Calculated properties

Compound  Symmetry  Case  Theory  Remark  Electron work function [eV]  observed
IrCo  C2/m, monoclinic  (001) surface, 4.3 Å film  RPBE  -  4.71  -
WMoS2Te2  Cm, monoclinic  ultrathin sheet, 2 layers  PBE+D3(BJ)  doubtful  5.75  -
Pt2GeSi  Pmn2_1, orthorhombic  (100) surface, 7.3 Å film  PW91  -  4.75  -
CaSi  -  (001) film, about 8 Å thick, with Ba for the outermost Ca  GGA-PBEsol  -  2.20  -
TaS2  -  Br substituting for S in a sheet, under +1% of biaxial strain in its plane, 1 in 24  WC  doubtful  5.90  -
InScNBi  P3m1  (11-20) surface, 5.3 Å film  revPBE  doubtful: the cells may differ in a second way, such as a distortion that only some of them made, so their differences needn't come from the stated change  3.21  -
trigonal Te  -  (10-11) surface, 8.4 Å film  PBEsol+SOC  doubtful  4.59  Te (A8, P3121): work function 4.76 eV (photoelectric)
Sn2SeTe  R-3m, rhombohedral  (11-20) surface, 6.5 Å film  GGA-PBEsol  -  4.17  -
WP2  C2/m, monoclinic  (100) surface, 3.7 Å film  GGA-PBEsol  -  4.73  -
Ta2NbP3  -  thin (10-10)-oriented layer, about 10 Å thick ({11-20} on the underlying hexagonal axes), with Zr for the outermost Ta  r2SCAN+rVV10  -  3.56  -
orthorhombic MnP  Pnma  (100) surface, 5.2 Å film  GGA-PBE  -  4.84  -
3R-NbS2  -  ultrathin sheet, 3 layers  optB88-vdW  doubtful: the result may have an error that comes from the set-up or the analysis  6.34  -
Pb3Si2C3  -  As substituting for Pb (next to 1 C) in a sheet, 16.7% As  GGA-PBE  doubtful  3.92  -
Ti2Ag  I4/mmm, tetragonal  (110) surface, 8.1 Å film  GGA-PBE  -  3.87  -
MoPt  -  thin (100)-oriented layer, about 9 Å thick ({0001} on the underlying hexagonal axes), with Fe for the outermost Mo  GGA-PBEsol  -  4.90  -
Ag3Pd  Pm-3m, cubic  (111) surface, 11.8 Å film  RPBE  -  4.27  -
3R-Nb2CS2  -  ultrathin sheet, 1 layer  rev-vdW-DF2  doubtful  5.78  -
Ni2CuSn  Ama2, orthorhombic  (010) surface, 9.2 Å film  r2SCAN+rVV10  -  4.66  -
TiZr  -  thin (100)-oriented layer, about 8 Å thick ({11-20} on the underlying hexagonal axes)  GGA-PBEsol  -  3.24  -
VPBr  P6_3mc, hexagonal  ultrathin sheet, 1 layer  r2SCAN+rVV10  doubtful  5.43  -
PbSnSe3  -  ultrathin sheet  SCAN  doubtful  5.98  -
TaNbN  P4/nmm, tetragonal  (100) surface, 6.2 Å film  GGA-PBE  -  3.60  -
ReTe2  Pa-3, cubic  (110) surface, 9.2 Å film  GGA-PBEsol  -  4.57  -
Pb5S4Se  R-3m, rhombohedral  (11-20) surface, 6.4 Å film  GGA-PBE  -  4.08  -
Fe2Co5  -  thin (100)-oriented layer, about 8 Å thick ({310} on the underlying cubic axes)  r²SCAN  -  4.16  -
alpha-MoSi2  I4/mmm, tetragonal  (110) surface, 11.4 Å film  GGA-PBE  -  4.16  MoSi2 (I4/mmm): work function 4.73 eV
Nb2AsP  Imm2, orthorhombic  (010) surface, 5.1 Å film  GGA-PBE  -  4.41  -
Hg3In  Pmmn, orthorhombic  (100) surface, 5.7 Å film  GGA-PBE  -  3.90  -
orthorhombic Sr2Ge  Pnma, orthorhombic  (110) surface, 6.6 Å film  PBE+D3(BJ)  -  1.16  -
Ti3Co2NiSi3  Amm2, orthorhombic  (110) surface, 3.5 Å film  GGA-PBEsol  -  3.85  -
TaC  -  (001) film, about 13 Å thick, with Zr for the outermost Ta  GGA-PBE  -  3.18  -
SrCa  P4/mmm, tetragonal  (110) surface, 8.6 Å film  GGA-PBEsol  -  1.14  -